DFT results

## Fe2 Ni5 (space group R-3m, no. 166), +0.75% equibiaxial strain in (11-20)
r2SCAN results
near-Fermi-level density of states (DOS, window half-width ≈ 0.2 eV): 0.938 states/eV per atom
DOS spin polarization near E_F: -70.62 %
largest on-site spin moment: 2.801 μ_B

## Si4 Ti1 W1 (space group Amm2, no. 38)
vdW-DF-C09 results
near-Fermi-level density of states (DOS, window half-width ≈ 0.2 eV): 0.532 states/eV per atom

## Au1 Ir1 Mo6 (space group Pm-3, no. 200), (110) plane strained biaxially by +3%, remaining dimensions unchanged
r2SCAN results
near-Fermi-level density of states (DOS, window half-width ≈ 0.2 eV): 1.076 states/eV per atom

## Ge1 Ni3 Si1 (space group Cmcm, no. 63), [001]–[100] shear strain: +4.5%
PBE results
near-Fermi-level density of states (DOS, window half-width ≈ 0.2 eV): 0.408 states/eV per atom

## CrTi3ZrN5 (space group I4mm), -2.4% biaxial strain in the (001) plane
r2SCAN+rVV10 results
near-Fermi-level density of states (DOS, window half-width ≈ 0.2 eV): 0.333 states/eV per atom
DOS spin polarization near E_F: -11.05 %
largest on-site spin moment: 2.147 μ_B

## Ag2 Y1 (space group I4/mmm, no. 139)
PBEsol results
near-Fermi-level density of states (DOS, window half-width ≈ 0.2 eV): 0.405 states/eV per atom
mean Fermi speed: 5.738 10⁵ m/s

## Fe1 Mn1 Ni3 Pd3 (space group Pmmm, no. 47), [010] axis strained by +2.4%, remaining dimensions unchanged
r2SCAN results
near-Fermi-level density of states (DOS, window half-width ≈ 0.2 eV): 0.494 states/eV per atom
DOS spin polarization near E_F: -43.96 %
largest on-site spin moment: 4.036 μ_B
energy difference ΔE with respect to the unstrained lattice: 5.783 meV/atom
uniaxial normal stress (compression negative): 5.811 GPa

## Ag4 Co1 Pd1 Sn2 (space group Pm, no. 6)
PBE results
remark: doubtful: it relaxed to a cell whose proportions differ from the given one's by over 8%
near-Fermi-level density of states (DOS, window half-width ≈ 0.2 eV): 0.585 states/eV per atom
DOS spin polarization near E_F: -41.22 %
largest on-site spin moment: 1.532 μ_B

## Cd1 S2 Sn1 (space group P4/nmm, no. 129), under 2 GPa
r2SCAN+rVV10 results
near-Fermi-level density of states (DOS, window half-width ≈ 0.2 eV): 0.119 states/eV per atom

## B2 Co1 Pt1 (space group I-4m2, no. 119), +1.5% equibiaxial strain in (001)
RPBE results
near-Fermi-level density of states (DOS, window half-width ≈ 0.2 eV): 0.278 states/eV per atom
energy difference ΔE with respect to the unstrained lattice: 3.500 meV/atom
average in-plane stress (tensile positive): 4.242 GPa

## Te (space group Pm-3m, no. 221), [110]–[001] shear strain: +1.5%
PBEsol results
remark: doubtful: the differences between the cells may be largely numerical noise or rounding
near-Fermi-level density of states (DOS, window half-width ≈ 0.2 eV): 0.575 states/eV per atom

## Ta1 W1 (space group Cmmm, no. 65)
WC results
near-Fermi-level density of states (DOS, window half-width ≈ 0.2 eV): 0.699 states/eV per atom
mean Fermi speed: 6.723 10⁵ m/s